Formula	Case	Method	Remark	Result
SiH3F on W(110)	-	optB88-vdW//rev-vdW-DF2	the same calculation in rev-vdW-DF2 missed its lab check	adsorption energy (negative values indicate binding) -2.49 eV; reaction energy to form it from the gases HF, SiH4 and H2 -3.65 eV
GaCl3 adsorbed on TiN(111) with a full monolayer of NH at the next N lattice sites	coverage 1.08 per nm², intact	vdW-DF2	not checked against measurements; an idealized termination; counts from the monomer, though the vapour can be largely dimers	E_ads (negative for stable adsorption) -1.20 eV
WF6 adsorbed on clean Ge(100)-(2×2), primitive cell, buckled dimers	coverage 0.78 per nm², intact	RPBE-D3//r2SCAN+rVV10	the same calculation in r2SCAN+rVV10 missed its lab check; partly dissociated, with a bond stretched by over 18%	E_ads (negative for stable adsorption) -0.16 eV
Al(Me-amd)(CH3)2 adsorbed on Ni(111)	Me-amd: N,N'-dimethylacetamidinate	r2SCAN+rVV10//rev-vdW-DF2	the same calculation in rev-vdW-DF2 missed its lab check	adsorption energy (negative values indicate binding) -2.11 eV; formation energy taking Al(s), CH4(g), NH3(g) and H2(g) as the reference states 3.15 eV
adsorbed BCl3 on the distorted bare c-TaN(100) surface	coverage 0.65 per nm², intact	RPA@PBEsol//r2SCAN+rVV10	not checked against measurements; the program warned about an electronic state; distant slab atoms move, so it may depend on the cell's size; the thin slab distorts; the surface is metastable, as it has a lower form; a bond of the surface opens	E_ads (negative for stable adsorption) -2.56 eV
adsorbed H atom on the bare (111) surface of palladium	coverage 0.95 per nm²	RPBE	the same calculation in r2SCAN+rVV10 missed its lab check	E_ads (negative for stable adsorption) -2.73 eV; adsorption energy relative to ½ H2 -0.44 eV
Ta(NtBu)(NEt2)3 adsorbed on a free monolayer of MoS2	coverage 0.72 per nm², intact	RPBE-D3//r2SCAN+rVV10	not checked against measurements	E_ads (negative for stable adsorption) -1.13 eV
NH2 adsorbed on bare AlN(10-10)	coverage 1.08 per nm², intact	rev-vdW-DF2//r2SCAN+rVV10	not checked against measurements	E_ads (negative for stable adsorption) -2.71 eV
Ru(acac)3 adsorbed on hydroxylated monoclinic ZrO2(-111), with 4.5 bridging OH per nm²	coverage 0.56 per nm², intact	rev-vdW-DF2//r2SCAN+rVV10	not checked against measurements; partly dissociated, with a bond stretched by over 18%; a bond of the surface opens	E_ads (negative for stable adsorption) -1.51 eV
MoO2Cl2 on clean amorphous InGaZnO4	coverage 0.86 per nm², intact	RPBE-D3//r2SCAN+rVV10	not checked against measurements; partly dissociated, with a bond stretched by over 18%; one small patch, and a learned potential made the glass; at best metastable, as a reacted form is lower in r2SCAN+rVV10	E_ads (negative for stable adsorption) -2.13 eV
AlMe3 adsorbed on bare monoclinic WO3(001)	coverage 0.92 per nm², intact	HSE06-D3//r2SCAN+rVV10	not checked against measurements; the gap nearly closes, so it's sensitive to the cell and method; counts from the monomer, though the vapour can be largely dimers; at best metastable, as a reacted form is lower in r2SCAN+rVV10	E_ads (negative for stable adsorption) -1.09 eV
EtSH adsorbed on chlorinated monoclinic HfO2(-111), with 2.3 terminal Cl and 6.9 bridging Cl per nm²	coverage 0.76 per nm², intact	ωB97M-V//r2SCAN+rVV10	not checked against measurements	E_ads (negative for stable adsorption) -0.46 eV
chlorine adatom on the (100) face of HfN with both hafnium and nitrogen in the terminating layer	-	rev-vdW-DF2	this method missed its lab check; the program warned about an electronic state	adsorption energy (negative values indicate binding) -4.76 eV; formation energy with HCl(g) and H2(g) as reference states -2.48 eV
NbCl5 on an a-SiO2 surface with an OH density of 4.1 nm⁻²	coverage 0.69 per nm², intact	rev-vdW-DF2//r2SCAN+rVV10	the same calculation in r2SCAN+rVV10 missed its lab check; one small patch, and a learned potential made the glass; the surface is metastable, as it has a lower form	E_ads (negative for stable adsorption) -0.94 eV
SiH3CH3(ads) on NbSi2(10-12) with Si termination	-	r2SCAN+rVV10//rev-vdW-DF2	the same calculation in rev-vdW-DF2 missed its lab check	adsorption energy (negative values indicate binding) -0.91 eV; reaction energy to form it from the gases CH4, SiH4 and H2 -0.65 eV
AlH2(2,4-pentanedionate) on IrAl(110) with Al/Ir termination	acac: acetylacetonate	r2SCAN+rVV10//rev-vdW-DF2	the same calculation in rev-vdW-DF2 missed its lab check; a bond is so stretched that an adsorbate may be little more than its pieces	adsorption energy (negative values indicate binding) -4.31 eV; formation energy taking Al(s), CH4(g), H2O(g) and H2(g) as the reference states 0.62 eV
PCl3/Ru(0001), clean surface	coverage 0.99 per nm², intact	rev-vdW-DF2	the same calculation in r2SCAN+rVV10 missed its lab check; at best metastable, as a reacted form is lower in r2SCAN+rVV10	E_ads (negative for stable adsorption) -2.26 eV
HfBr4 on the 2×1 reconstructed Si(100) surface terminated by one H per dimer atom	coverage 0.85 per nm², intact	HSE06-D3//r2SCAN+rVV10	not checked against measurements	E_ads (negative for stable adsorption) -0.77 eV
TiBr4 adsorbed on Si0.5Ge0.5(100)-(2×1), with one H on each dimer atom	coverage 0.82 per nm², intact	RPBE-D3//r2SCAN+rVV10	not checked against measurements; one random arrangement of the alloy	E_ads (negative for stable adsorption) -0.50 eV
RuO4 adsorbed on bare Cu(111)	coverage 1.14 per nm², intact	RPA@PBEsol//r2SCAN+rVV10	not checked against measurements	E_ads (negative for stable adsorption) -3.27 eV
SiH2F2 on the Mo/Si-terminated (110) surface of tetragonal MoSi2	-	RPBE//rev-vdW-DF2	the same calculation in rev-vdW-DF2 missed its lab check	adsorption energy (negative values indicate binding) -0.56 eV; reaction energy to form it from the gases HF, SiH4 and H2 -2.78 eV
3-hexyne adsorbed on hydroxylated anatase TiO2(001), with 4.7 terminal OH per nm²	coverage 0.78 per nm², intact	ωB97M-V//r2SCAN+rVV10	not checked against measurements; the real surface's reconstruction is left out	E_ads (negative for stable adsorption) -0.72 eV
atomic Cl adsorbed on fluorinated hexagonal La2O3(0001), with 15.0 F per nm²	coverage 0.83 per nm²	ωB97M-V//r2SCAN+rVV10	not checked against measurements; one of several forms of this termination; the surface is metastable, as it has a lower form	E_ads (negative for stable adsorption) -1.23 eV; adsorption energy relative to ½ Cl2 0.02 eV
SiH3CH3 adsorbed at the Ni-terminated (100) face of δ-Ni2Si, with axes b < a < c	-	optB88-vdW//rev-vdW-DF2	the same calculation in rev-vdW-DF2 missed its lab check	adsorption energy (negative values indicate binding) -1.67 eV; reaction energy to form it from the gases CH4, SiH4 and H2 -1.43 eV
benzene adsorbed on bare Mo(110)	coverage 0.89 per nm², intact	rev-vdW-DF2	the same calculation in r2SCAN+rVV10 missed its lab check	E_ads (negative for stable adsorption) -2.52 eV
Al(iPr-amd)Cl2/NiAl(110) (Al/Ni termination)	iPr-amd: N,N'-diisopropylacetamidinate	rev-vdW-DF2	this method missed its lab check	adsorption energy (negative values indicate binding) -1.19 eV; formation energy referenced to solid Al and gas-phase CH4, NH3, HCl and H2 1.83 eV
SiH3OC(CF3)(CHC(CF3)(O)) adsorbed on Ir(211)	-	rev-vdW-DF2	this method missed its lab check; some starts fell apart, so it may be short-lived	adsorption energy (negative values indicate binding) -2.66 eV; E_f vs. H2O(g), CH4(g), SiH4(g), HF(g) and H2(g) 6.86 eV
SiH2I2 on an isolated h-BN monolayer (no support)	coverage 0.74 per nm², intact	RPBE-D3//r2SCAN+rVV10	not checked against measurements	E_ads (negative for stable adsorption) -0.39 eV
SiCl4 on a free-standing MoSe2 monolayer	coverage 0.66 per nm², intact	ωB97M-V//r2SCAN+rVV10	not checked against measurements	E_ads (negative for stable adsorption) -0.47 eV
surface-bound I atom on Si-terminated CoSi2(111)	-	optB88-vdW//rev-vdW-DF2	the same calculation in rev-vdW-DF2 missed its lab check	adsorption energy (negative values indicate binding) -2.46 eV; formation energy with HI(g) and H2(g) as reference states -1.38 eV
AlMe2Cl adsorbed on hydroxylated wurtzite ZnO(10-10), with 3.0 terminal OH, 3.0 bridging OH and 3.0 H2O per nm²	coverage 0.75 per nm², intact	r2SCAN+rVV10	not checked against measurements; counts from the monomer, though the vapour can be largely dimers; a bond of the surface opens	E_ads (negative for stable adsorption) -2.08 eV
AlMe2Cl adsorbed on hydroxylated MgO(111), with 13.1 bridging OH per nm²	coverage 1.09 per nm², intact	rev-vdW-DF2//r2SCAN+rVV10	not checked against measurements; counts from the monomer, though the vapour can be largely dimers	E_ads (negative for stable adsorption) -1.85 eV